Simulation summary

Si vacancy near the interface of coherently strained Si₀.₇₅Ge₀.₂₅ on a Si(001) substrate, 7.5 Å into the Si from interface 1, at a site bonded to 4 Si; HSE (remark: one site in one model; one charge is only metastable; this method missed its lab check); defect transition level above the valence band of Si₀.₇₅Ge₀.₂₅ for charge +1 → 0, without lattice relaxation after the transition: 0.06 eV; relaxation energy after the vertical transition from charge +1 to 0: 0.17 eV; configuration-coordinate difference ΔQ between the +1 and 0 charge states: 5.6 amu^½ Å
near-interface Ge dangling bond with two Si and one Ge back-bonds at SiO₂ on strain-relaxed Si₀.₇₅Ge₀.₂₅(001), 0.9 Å into the Si0.75Ge0.25 from interface 1; HSE (remark: one site in one model; this method failed its lab check on Si and SiC); defect transition level above the valence band of Si₀.₇₅Ge₀.₂₅ for charge 0 → -1, without lattice relaxation after the transition: 1.02 eV; relaxation energy after the vertical transition from charge 0 to -1: 0.54 eV; defect transition level above the valence band of Si₀.₇₅Ge₀.₂₅ for charge -1 → 0, without lattice relaxation after the transition: -0.10 eV; relaxation energy after the vertical transition from charge -1 to 0: 0.58 eV; configuration-coordinate difference ΔQ between the 0 and -1 charge states: 4.9 amu^½ Å